r²SCAN predicts that an O atom (of a hydroxyl; neighbours Ga at 1.96 Å (which has 5 O), Ga at 1.98 Å (3 O), In at 2.42 Å (5 O); H at 1.019 Å; 1.02 Å from the defect) at interstitial H (charge -1; as a hydroxyl; nearest metals Ga at 2.3 Å, In at 2.5 Å, Ga at 2.5 Å, In at 2.6 Å and In at 2.9 Å) in amorphous In-Ga-Zn oxide (In:Ga:Zn = 3:2:1) (remark: not checked against measurements; a learned potential made the glass; metals trap two of the electrons, and in HSE06 such forms are almost never as stable as charge +1; includes a lasting rearrangement of the glass; without the cell's charged background, about 0.2 eV higher per unit of positive charge; with the core hole its sign may differ) has a ΔE_B(O 1s, initial state) with respect to the pristine-film O average of 0.79 eV and an O 1s binding energy shift in the initial-state approximation, relative to the same atom without the defect of 1.21 eV.